Calculated properties

Compound; Case; Method; Remark; Harmonic vibrational wavenumber ν̃ [cm⁻¹]
fully passivated Si(100)-2×1 with one OH on each dimer atom along one side of the row and one H on each along the other; band of the O-H stretch of OH bonded to Hf and Si (one mode per cell) at the reacting site after the step O-H* + HfCl4 → O-HfCl3* + HCl, 1.2 nm² surface cell; PBEsol; the product may have lower forms; 3461
OH-terminated α-cristobalite SiO2(101) with 4.9 single Si-OH groups per nm²; band of the symmetric Mo-Cl stretch of Cl bonded to Mo (one mode per cell) at the reacting site before the step O-MoCl4* + H2O + H2O → O-MoCl3(OH)* + HCl + H2O (earlier: MoCl5 binds at O-H and loses Cl as HCl), 1.6 nm² surface cell; rev-vdW-DF2; such values missed their lab check in r2SCAN+rVV10; 392